Simulation summary

With HSE06 ΔSCF on r²SCAN+rVV10 geometries, we obtain for a C atom (in C10H30N5Ta; bonded to 3 H and N; one of 10 alike) of reacted Ta(NMe2)5 (split into C8H24N4Ta (on Ga and O) and C2H6N (on Ga)) on bare amorphous InGaZnO4 (coverage 0.86 per nm²) (remark: not checked against measurements; one small patch, and a learned potential made the glass; other products may be lower) a core-level C 1s binding-energy shift (relative to C bonded to 3 H and N in gaseous Ta(NMe2)5) of 0.63 eV.